compound; system; method; remark; result
Sb at the Cu(111)/TiN(111) coincidence interface with Ti-terminated TiN; interfacial solute density of one atom per 0.66 nm², 4:3 surface cells in coincidence at 30°, TiN side strained by -2.4% and -2.4%; RPBE; "the same calculation in r2SCAN missed its lab check; an idealized interface, with no sites tried inside the TiN; the conductor would break within itself first"; Δ(2γ_int) per solute atom in the Rice-Wang model, solute on the TiN fracture surface (negative = embrittling) -1.84 eV
4H-SiC; Zn-on-Si substitution, 4H polytype, charge -1, spin 1/2, on the hexagonal site of Si, about Cs symmetry, nucleus: C with 4 Si at 1.88 to 1.90 Å, 6.32 Å from the atom with the most spin, mean of 2 alike; PBEsol on HSE06 geometries; a mean over unlike nuclei or directions; "A_iso(¹³C) 3.63 MHz; dipolar ¹³C hyperfine coupling constant T (A∥ = a_iso + 2T) 3.17 MHz; local spin population from Voronoi analysis 0.028 electrons"